[B2GP-PLYP-D3(BJ)//ωB97X-D3(BJ)] gas-phase dissociative ionization e⁻ + BMeEt → BEt⁺ (rearranged) + CH3 + 2 e⁻ (remark: not checked against measurements): thermochemical threshold energy at 0 K = 11.68 eV
[ωB97M-V//ωB97X-D3(BJ)] gas-phase ion-pair formation e⁻ + As(tBu) → As⁻ + tBu⁺ + e⁻ (remark: not checked against measurements): thermochemical threshold energy at 0 K = 7.88 eV
[CCSD(T)//ωB97X-D3(BJ)] gas-phase dissociative ionization e⁻ + GeH3(iPr) → GeH3 + iPr⁺ + 2 e⁻ (remark: not checked against measurements): thermochemical threshold energy at 0 K = 10.49 eV
[r²SCAN-D4//ωB97X-D3(BJ)] the gas-phase dissociative ionization e⁻ + AsH → As⁺ + H + 2 e⁻ (remark: not checked against measurements; an atom's spin-orbit lowering may be too small): thermochemical threshold energy at 0 K = 12.80 eV